{"compound": "4H-SiC", "space_group": "P63mc", "measured": "SiC (cubic, F-43m): smallest direct gap 6.0 eV (300 K)", "method": "HSE12", "calculated direct gap Eg,dir [eV]": 4.744}
{"compound": "Ca3SnSe4", "space_group": "P4/mmm", "system": "at 2 GPa", "method": "HSE06 hybrid DFT", "calculated direct gap Eg,dir [eV]": 0.608}
{"compound": "CsCuS (cesium copper sulfide)", "space_group": "Cmcm", "method": "DD-PBE0", "calculated direct gap Eg,dir [eV]": 3.675}
{"compound": "Ba₂CdF₆ (barium cadmium fluoride)", "space_group": "P3̄m1", "method": "DD-RSH-CAM", "calculated direct gap Eg,dir [eV]": 10.75}
{"compound": "copper(I) tetrathiophosphate (Cu₃PS₄)", "space_group": "Pmn2₁", "system": "-1.5% (010) biaxial strain", "method": "HSE06 hybrid DFT", "calculated direct gap Eg,dir [eV]": 2.459}
{"compound": "CsK₂BiF₆ (cesium potassium bismuth fluoride)", "space_group": "R3", "system": "at a pressure of 1.5 GPa", "method": "HSE06 hybrid DFT", "calculated direct gap Eg,dir [eV]": 6.253}
{"compound": "Lu₂O₂Te", "space_group": "P3̄m1", "system": "-0.5% (101̄0) biaxial strain", "method": "DD-RSH-CAM+SOC", "calculated direct gap Eg,dir [eV]": 1.172}
{"compound": "NaAsTe₂", "space_group": "R3m", "method": "TPSS", "calculated direct gap Eg,dir [eV]": 1.148}